InSnBSe₅ in P3 was studied in r2SCAN+rVV10, where its ρ equals 5.42 g/cm3, its decomposition energy (negative if stable) equals 49 meV/atom and its crystal binding energy relative to isolated atoms equals 3.63 eV per atom.
W₆B in Amm2 was studied in r²SCAN, where its ρ equals 18.02 g/cm3, its decomposition energy (negative if stable) equals 148 meV/atom, its crystal binding energy relative to isolated atoms equals 7.68 eV per atom and its Fermi-level density of states equals 0.36 per eV per atom.
Au3SbSe4 in P-1 was studied in r2SCAN+rVV10, where its ρ equals 8.76 g/cm3, its decomposition energy (negative if stable) equals 43 meV/atom and its crystal binding energy relative to isolated atoms equals 3.23 eV per atom.
Within r²SCAN, MgMn₇ in Im3̄m is found to have a ρ of 5.45 g/cm3, a crystal binding energy relative to isolated atoms of 3.00 eV per atom and a Fermi-level density of states of 0.618 per eV per atom.
Within r²SCAN, K₂Ba(O₂)₂ in I4/mmm is found to have a ρ of 2.66 g/cm3, a decomposition energy (negative if stable) of 1155 meV/atom and a crystal binding energy relative to isolated atoms of 2.57 eV per atom.
Within r²SCAN, PtAu₂ZrO₅ in Pmn2₁ is found to have a ρ of 10.03 g/cm3, a decomposition energy (negative if stable) of 71 meV/atom, a crystal binding energy relative to isolated atoms of 5.01 eV per atom and a Fermi-level density of states of 0.13 per eV per atom.
YScO3 in P63cm was studied in r²SCAN, where its ρ equals 4.52 g/cm3, its decomposition energy (negative if stable) equals 24 meV/atom and its crystal binding energy relative to isolated atoms equals 7.18 eV per atom. Experiment gives YScO3 (perovskite, Pnma) a density of 4.931 g/cm³ (from unit-cell volume).
Ni₂Sb₂Te₅ in C2/m was studied in r2SCAN+rVV10, where its ρ equals 7.14 g/cm3, its decomposition energy (negative if stable) equals 69 meV/atom, its crystal binding energy relative to isolated atoms equals 3.25 eV per atom and its Fermi-level density of states equals 0.42 per eV per atom.
Within r2SCAN+rVV10, Sc₂Ge₂Te₅ in C2/m is found to have a ρ of 5.67 g/cm3, a decomposition energy (negative if stable) of 57 meV/atom and a crystal binding energy relative to isolated atoms of 4.00 eV per atom.
Within r²SCAN, Co2Ni4Si3 in Amm2 is found to have a ρ of 7.56 g/cm3, a decomposition energy (negative if stable) of 39 meV/atom, a crystal binding energy relative to isolated atoms of 5.09 eV per atom and a Fermi-level density of states of 0.36 per eV per atom.
Na₃Os₂Sb₅ in Pc (non-spin-polarized) was studied in r²SCAN, where its ρ equals 7.38 g/cm3 and its crystal binding energy relative to isolated atoms equals 3.38 eV per atom.
V6O11 in P-1 was studied in r2SCAN+U, where its ρ equals 4.65 g/cm3 and its decomposition energy (negative if stable) equals -1 meV/atom.
Bi₂Si₂O₅ in C2 (non-spin-polarized) was studied in r2SCAN+U+rVV10, where its ρ equals 5.47 g/cm3 and its Fermi-level density of states equals 0.013 per eV per atom.
Within r²SCAN, MnCoB₃ in Cmcm is found to have a ρ of 6.31 g/cm3, a decomposition energy (negative if stable) of 28 meV/atom, a crystal binding energy relative to isolated atoms of 5.60 eV per atom and a Fermi-level density of states of 0.30 per eV per atom.
Ca₃Hf₂Ge in P4/nmm was studied in r²SCAN, where its ρ equals 5.05 g/cm3, its decomposition energy (negative if stable) equals 271 meV/atom and its crystal binding energy relative to isolated atoms equals 3.90 eV per atom.
Ni3ZrO5 in P-1 was studied in r2SCAN+U, where its ρ equals 6.35 g/cm3 and its decomposition energy (negative if stable) equals 44 meV/atom.
Within r2SCAN+U+rVV10, FeRhO₂(SO₄) in P2₁/m is found to have a ρ of 4.95 g/cm3, a decomposition energy (negative if stable) of 65 meV/atom and a Fermi-level density of states of 0.13 per eV per atom.
Al₂Si in P3 was studied in r²SCAN, where its ρ equals 2.58 g/cm3, its decomposition energy (negative if stable) equals 82 meV/atom, its crystal binding energy relative to isolated atoms equals 3.87 eV per atom and its Fermi-level density of states equals 0.30 per eV per atom.
Zr₅B₃ in P6̄m2 was studied in r²SCAN, where its ρ equals 6.35 g/cm3, its decomposition energy (negative if stable) equals 11 meV/atom, its crystal binding energy relative to isolated atoms equals 6.46 eV per atom and its Fermi-level density of states equals 0.40 per eV per atom.
NaFeCuAsTe in P3m1 was studied in r²SCAN, where its ρ equals 5.27 g/cm3, its decomposition energy (negative if stable) equals 85 meV/atom and its crystal binding energy relative to isolated atoms equals 3.28 eV per atom.
Within r²SCAN, ordered Zr₀.₂₅Ti₀.₇₅MnFe in R3m is found to have a ρ of 6.66 g/cm3, a crystal binding energy relative to isolated atoms of 4.42 eV per atom and a Fermi-level density of states of 0.585 per eV per atom.
SbSiSe₄ in P1̄ was studied in r2SCAN+rVV10, where its ρ equals 4.42 g/cm3, its decomposition energy (negative if stable) equals 28 meV/atom and its crystal binding energy relative to isolated atoms equals 3.42 eV per atom.
Within r²SCAN, ThMn12-type YFe₁₂ is found to have a ρ of 7.36 g/cm3, a decomposition energy (negative if stable) of 32 meV/atom, a crystal binding energy relative to isolated atoms of 4.60 eV per atom and a Fermi-level density of states of 0.64 per eV per atom.
CaZnHf₂N₄ in Cm was studied in r²SCAN, where its ρ equals 8.64 g/cm3, its decomposition energy (negative if stable) equals 10 meV/atom and its crystal binding energy relative to isolated atoms equals 5.92 eV per atom.
Within r²SCAN, NiGa₂ZrN₄ in Pmn2₁ is found to have a ρ of 5.85 g/cm3, a decomposition energy (negative if stable) of 223 meV/atom and a crystal binding energy relative to isolated atoms of 5.03 eV per atom.
Within r2SCAN+U, RbCuO in Cmcm (no spin) is found to have a ρ of 3.89 g/cm3.
Within r²SCAN, MgSi₃ in P2₁/m (non-spin-polarized) is found to have a ρ of 2.28 g/cm3, a crystal binding energy relative to isolated atoms of 3.92 eV per atom and a Fermi-level density of states of 0.105 per eV per atom.
Co₅AsO₈ in R3̄m was studied in r2SCAN+U, where its ρ equals 5.65 g/cm3, its decomposition energy (negative if stable) equals 27 meV/atom and its Fermi-level density of states equals 0.18 per eV per atom.
Within r²SCAN, InAlSn in P4/nmm is found to have a ρ of 5.63 g/cm3, a decomposition energy (negative if stable) of 151 meV/atom, a crystal binding energy relative to isolated atoms of 2.93 eV per atom and a Fermi-level density of states of 0.33 per eV per atom.
LiZr₆TiB₁₆ in P6/mmm was studied in r²SCAN, where its ρ equals 5.38 g/cm3, its decomposition energy (negative if stable) equals 51 meV/atom, its crystal binding energy relative to isolated atoms equals 6.73 eV per atom and its Fermi-level density of states equals 0.13 per eV per atom.
AuRuF₇ in C2/c was studied in r2SCAN+rVV10, where its ρ equals 5.17 g/cm3, its decomposition energy (negative if stable) equals 34 meV/atom and its crystal binding energy relative to isolated atoms equals 3.47 eV per atom.
Within r2SCAN+U, Ba8Mn3Os4WO24 in R-3m is found to have a ρ of 7.94 g/cm3 and a decomposition energy (negative if stable) of -4 meV/atom.